DFT results

Calculations on the reaction OH(surface) + 1/2 Br2(g) → Br(surface) + 1/2 O2(g) + 1/2 H2(g) on hydroxylated wurtzite ZnO(0001), with 5.6 bridging OH per nm², after replacing 5.5 OH per nm² by Br (1.08 nm² cell) with rev-vdW-DF2//r²SCAN+rVV10 (remark: not checked against measurements; the polar slab has an unscreened field) yield an average reaction energy from zero to this coverage of 0.89 eV.